Simulation summary

a-In-Ga-O (cation ratio In:Ga = 3:1), O atom (neighbours In at 2.15 Å (which has 5 O), In at 2.16 Å (5 O), In at 2.30 Å (6 O), In at 2.33 Å (6 O); 1.95 Å from the defect) at an O vacancy (charge +2; the missing O was bonded to 4 In; nearest metals In at 2.0 Å, In at 2.2 Å, In at 2.3 Å, In at 3.0 Å and Ga at 3.2 Å); r²SCAN ΔSCF (remark: not checked against measurements; a learned potential made the glass; without the cell's charged background, about 0.2 eV higher per unit of positive charge); E_B(O 1s) − ⟨E_B(O 1s, defect-free film)⟩: 0.32 eV
monoclinic ZrO2 (P21/c), Sc on Zr's site, charge -1, atom: O with 2 Zr at 2.03 to 2.12 Å and 1 Sc at 2.07 Å, 2.1 Å from the defect; r²SCAN ΔSCF (remark: such values missed their lab check); O 1s BE shift referenced to the same crystallographic site in the pristine host: -0.47 eV; O 1s XPS chemical shift vs. the mean of all oxygen sites in the defect-free crystal: -0.69 eV; initial-state contribution to the O 1s core-level shift relative to the same site in the perfect crystal: -0.46 eV; screening contribution to the O 1s binding-energy shift with respect to the corresponding site in the pristine crystal: -0.01 eV
a-InGaZnO4 at a low density of 5.24 g/cm³, O atom (neighbours Zn at 1.92 Å (which has 3 O), Zn at 1.94 Å (4 O), In at 2.08 Å (5 O); 2.77 Å from the defect) at interstitial H (charge -1; as H on metal; nearest metals Zn at 1.8 Å, In at 1.9 Å, In at 2.8 Å, Ga at 2.8 Å and In at 3.1 Å); r²SCAN ΔSCF (remark: not checked against measurements; a learned potential made the glass; usually not the lowest form at this charge; without the cell's charged background, about 0.2 eV higher per unit of positive charge); E_B(O 1s) − ⟨E_B(O 1s, defect-free film)⟩: -0.76 eV
silanol-terminated SiO2 (α-cristobalite, (101) face) with 4.9 single ≡Si–OH sites per nm², O atom (in C13H17HfO4; bonded to C and O; one of 2 alike) of the adsorbed product of the step O-Hf(MeCp)2(OMe)* + O3 → O-Hf(MeCp)(OMe)(MeCpO3)* (earlier: Hf(MeCp)2Me(OMe) binds at O-H and loses Me as CH4), coverage 0.61 per nm²; HSE06 ΔSCF on r²SCAN+rVV10 geometries (remark: not checked against measurements; the product may have lower forms; less sure, as electrons probably drifted into a level that the hole pulls down); O 1s BE shift (reference: O attached to O in O3 vapor): -2.62 eV